Simulation summary

monoclinic Sr3NiInO6 (001) (space group C2/c), a half-occupied layer of Ni termination above O by r²SCAN+U -> surface energy 1.3 J/m2
rock-salt holmium monoselenide (110), a half-occupied layer of HoSe termination above HoSe by r²SCAN -> surface energy 0.8 J/m2
tetragonal cesium hydrosulfide (110) (space group I4/m), a half-occupied layer of Cs2S2 termination above H by r²SCAN+rVV10 -> surface energy 0.3 J/m2
monoclinic Ni2Mn3O8 (100) (space group C2/m), Ni termination above 4 O by r²SCAN+U -> surface energy 0.7 J/m2
rock-salt strontium oxide (210), a half-occupied layer of SrO termination above SrO by r²SCAN -> surface energy 1.0 J/m2
monoclinic titanium triselenide (100) (space group P21/m), Se termination above Ti by r²SCAN+rVV10 -> surface energy 0.3 J/m2
monoclinic Na2Mn(NH2)4 (10-1) (space group P21/c), H termination above H (out of NaNH), NH2 (out of NaN3H3), H, NaN2H (out of NaN3H3), NaN (out of NaNH) and Mn by r²SCAN -> surface energy 0.2 J/m2
monoclinic FeNi (001) (space group C2/m), Ni termination above Fe by r²SCAN -> surface energy 2.5 J/m2
orthorhombic La2CrN4 (001) (space group Pnma), La termination above 2 N by r²SCAN -> surface energy 0.9 J/m2
Y2Cr2Si2C (space group C2/m), (20-1) surface, ending in half a plane of C over Y by r²SCAN -> surface energy 1.9 J/m2
cubic FeIr7 (110) (space group Fm-3m), a half-occupied layer of Ir termination above FeIr3 by r²SCAN -> surface energy 2.9 J/m2
orthorhombic potassium thioarsenate (011) (space group Pnma), a half-occupied layer of S termination above S by r²SCAN+rVV10 -> surface energy 0.4 J/m2
ZnMn3O7 (space group R-3), (0001) surface, ending in Zn over 7 O by r²SCAN+U -> surface energy 0.4 J/m2
monoclinic La5B2N6 (010) (space group C2/m), La5B2N6 termination above La5B2N6 by r²SCAN -> surface energy 1.2 J/m2
monoclinic CuAlSeS (010) (space group Cc), AlSeS termination above Cu by r²SCAN -> surface energy 0.6 J/m2
rhombohedral La6IrO12 (11-20) (space group R-3), La termination above O by r²SCAN -> surface energy 1.0 J/m2
gallium antimonide-I (110), GaSb termination above GaSb by r²SCAN+rVV10 -> surface energy 0.7 J/m2
cubic YbPo (100) (space group Fm-3m), YbPo termination above YbPo by r²SCAN+rVV10 -> surface energy 0.5 J/m2
monoclinic Al4TiO8 (20-1) (space group C2/m), O termination above Al by r²SCAN -> surface energy 1.1 J/m2
rock-salt yttrium bismuthide (110), YBi termination above YBi by r²SCAN+rVV10 -> surface energy 1.2 J/m2
Ag2InSnS4 (space group Pmn21), (110) surface, ending in Sn over S by r²SCAN+rVV10 -> surface energy 0.3 J/m2
trigonal NiMn(SeO4)2 (10-11) (space group P-3m1), a half-occupied layer of Ni termination above 2 O by r²SCAN+U -> surface energy 0.3 J/m2
monoclinic Na4Fe2O5 (10-2) (space group P21/c), O termination above Na by r²SCAN+U -> surface energy 1.1 J/m2
monoclinic lanthanum(III) molybdate (010) (space group C2/c), 4 O termination above 2 O by r²SCAN -> surface energy 0.5 J/m2
monoclinic bismuth sulfate (100) (space group C2/c), O termination above O by r²SCAN -> surface energy 0.4 J/m2
tetragonal SrCu2SiS4 (001) (space group I-42m), a half-occupied layer of Cu termination above 2 S by r²SCAN -> surface energy 0.3 J/m2
hexagonal Ca5As3 (10-11) (space group P63/mcm), a half-occupied layer of Ca termination above As by r²SCAN+rVV10 -> surface energy 0.9 J/m2
monoclinic LaCuMgSe3 (100) (space group P21/m), Se termination above Mg by r²SCAN -> surface energy 0.5 J/m2
tetragonal AlZrSbO6 (100) (space group P42nm), 3 O termination above AlZrSb by r²SCAN -> surface energy 1.4 J/m2
tetragonal LaOs2Si2 (101) (space group I4/mmm), a half-occupied layer of La termination above Os by r²SCAN -> surface energy 2.4 J/m2
monoclinic Y2Pt6Al (110) (space group C2/m), Pt termination above Y by r²SCAN -> surface energy 1.8 J/m2
orthorhombic LaNb2N3 (011) (space group Immm), a half-occupied layer of La termination above N by r²SCAN -> surface energy 1.6 J/m2